{"formula": "LuSiB", "sg": "P-6m2", "xc": "DFT-r2SCAN", "bulk modulus [GPa]": 141}
{"formula": "Li₃Sc(BO₃)₂", "sg": "P2₁/c, No. 14", "xc": "DFT-r2SCAN", "bulk modulus [GPa]": 99}
{"formula": "RhHf₇Zr₈O₃₂", "sg": "P1, No. 1", "xc": "DFT-r2SCAN", "bulk modulus [GPa]": 195}
{"formula": "NbV2", "sg": "Fd-3m", "xc": "DFT-r2SCAN", "bulk modulus [GPa]": 195}
{"formula": "MnFe4SiB2", "sg": "I4/mcm", "xc": "DFT-r2SCAN", "bulk modulus [GPa]": 205}
{"formula": "V₆CN₂", "sg": "P-31m, No. 162", "xc": "DFT-r2SCAN", "bulk modulus [GPa]": 279}
{"formula": "Nb₂Au₃", "sg": "I4/mmm, No. 139", "xc": "r²SCAN+rVV10", "bulk modulus [GPa]": 189}
{"formula": "Cd₁₆FeSi₁₅N₃₂", "sg": "P1, No. 1", "xc": "DFT-r2SCAN", "bulk modulus [GPa]": 186}
{"formula": "LaHfSbO₆", "sg": "P312, No. 149", "xc": "DFT-r2SCAN", "bulk modulus [GPa]": 139}
{"formula": "CuInGeS4", "sg": "I-4", "xc": "r²SCAN+rVV10", "bulk modulus [GPa]": 46}
{"formula": "GaSbTe₂", "sg": "R3m, No. 160", "xc": "r²SCAN+rVV10", "bulk modulus [GPa]": 25}
{"formula": "Ca₂Zn₅Si", "sg": "Cmcm, No. 63", "xc": "DFT-r2SCAN", "bulk modulus [GPa]": 64}
{"formula": "Mn2Si", "sg": "P63/mmc", "xc": "DFT-r2SCAN", "bulk modulus [GPa]": 153}
{"formula": "Ti₂VO₄", "sg": "Fdd2, No. 43", "xc": "r²SCAN+U+rVV10", "bulk modulus [GPa]": 181}
{"formula": "Re₃Ni", "sg": "P6₃/mmc, No. 194", "xc": "r²SCAN+rVV10", "bulk modulus [GPa]": 367}
{"formula": "D019 Mn3Ga", "sg": "P63/mmc", "xc": "DFT-r2SCAN", "bulk modulus [GPa]": 86}
{"formula": "CsCl-type LaTl", "sg": "Pm-3m", "xc": "DFT-r2SCAN", "bulk modulus [GPa]": 52}
{"formula": "KTlSbF₅", "sg": "Cmcm, No. 63", "xc": "DFT-r2SCAN", "bulk modulus [GPa]": 20}
{"formula": "Sc₂GaS", "sg": "Cmcm, No. 63", "xc": "DFT-r2SCAN", "bulk modulus [GPa]": 94}
{"formula": "Zr₁₆CrAs₁₅", "sg": "Im-3m, No. 229", "xc": "DFT-r2SCAN", "bulk modulus [GPa]": 119}
{"formula": "Ba₂TeBr₂", "sg": "Pnma, No. 62", "xc": "DFT-r2SCAN", "bulk modulus [GPa]": 23}
{"formula": "V₃Pd", "sg": "Fm-3m, No. 225", "xc": "DFT-r2SCAN", "bulk modulus [GPa]": 141}
{"formula": "Ho₈Cr₇WO₃₂", "sg": "I222, No. 23", "xc": "r²SCAN+U", "bulk modulus [GPa]": 143}
{"formula": "Bi₁₀Se₃", "sg": "R-3m, No. 166", "xc": "r²SCAN+rVV10", "bulk modulus [GPa]": 37}
{"formula": "Mg₂HgSe₃", "sg": "Cmc2₁, No. 36", "xc": "r²SCAN+rVV10", "bulk modulus [GPa]": 51}
{"formula": "Hf₃Re₂Ag", "sg": "P4/mmm, No. 123", "xc": "DFT-r2SCAN", "bulk modulus [GPa]": 160}
{"formula": "Ruddlesden-Popper Ba₃Zr₂S₇", "sg": "I4/mmm, No. 139", "xc": "DFT-r2SCAN", "bulk modulus [GPa]": 65}
{"formula": "La7Mo7O30", "sg": "R-3", "xc": "r²SCAN+rVV10", "bulk modulus [GPa]": 124}
{"formula": "ordered In₀.₅Al₀.₅Bi", "sg": "P-4m2, No. 115", "xc": "r²SCAN+rVV10", "bulk modulus [GPa]": 42}
{"formula": "Co7Ge", "sg": "Pmm2", "xc": "DFT-r2SCAN", "bulk modulus [GPa]": 206}
{"formula": "TaNiB₂", "sg": "Pnma, No. 62", "xc": "DFT-r2SCAN", "bulk modulus [GPa]": 302}
{"formula": "Na2MgSi2O6", "sg": "Fdd2", "xc": "DFT-r2SCAN", "bulk modulus [GPa]": 65}